[r²SCAN+rVV10] CsBiGeS₄ in P2₁/c, #14, (010) face, terminated by a half layer of S, with a half layer of S, S, Bi, Ge, Cs₂S₂, Ge, Bi, S and 2 S beneath, from the bulk band edges: ionization potential = 6.04 eV
[r²SCAN with HSE06 band edges] α-CaSiN₂, terbium-on-calcium substitution, 8c (0.15, 0.23, 0.19) (remark: further charges may be stable): emission width at 300 K (hole capture at charge 0) = 0.53 eV